First-principles data

Ti-Ag compound TiAg3 in P63/mmc, hexagonal, -2% (0001) biaxial strain by PBEsol+SOC => near-Fermi-level density of states (DOS, window half-width ≈ 0.2 eV) 1.077 states/eV per atom, maximum spin magnetic moment on a single atom 0.592 μB, magnitude of the largest atomic orbital magnetic moment 0.014 μB
vanadium molybdenum boride VMo2B2 in P4/mbm, tetragonal by r2SCAN => ρ(300 K) 24.1 μΩ-cm
Ni3Ge in P63/mmc, +2.4% uniaxial strain along [1-100] by HSE06 => average volume per atom 11.1 Å^3/atom
calcium titanium copper germanide CaTiCu2Ge in I-4m2, tetragonal by PET-OMat-S (machine-learned potential) => bulk elastic modulus 81 GPa